Computed values

1. sodium cobalt sulfide (Na$_2$CoS$_2$) (Ibam, orthorhombic): optB88-vdW DOS near E$_F$ (about ±0.2 eV) 0.886 states/eV per atom, electron spin polarization in an energy window around E$_F$ -59.75 %, max. atomic spin moment m$_s$ 2.074 Bohr magnetons
2. mercury lead telluride (HgPbTe$_2$) (P6$_3$mc, hexagonal): PBEsol (remark: without LO-TO splitting) top zone-centre optical mode 138 cm^-1
3. antifluorite dipotassium hexachlororhenate (Fm$\bar{3}$m, cubic), +3% uniaxial strain along [001]: HSE06 (remark: not the ground state) density ρ 3.133 g/cm^3, mean NN distance 2.612 Å, minimum first-shell distance around K 3.511 Å, first-shell K bond distance (max.) 3.575 Å, average Poisson strain -0.786 % [measured: unstrained K2ReCl6 (Fm-3m): density 3.34 g/cm³ (298 K)]
4. strontium barium telluride (SrBa$_2$Te$_3$) (P$\bar{3}$m1, trigonal), on the lattice of SrPb2Te3: r2SCAN CBM effective mass 0.33 m₀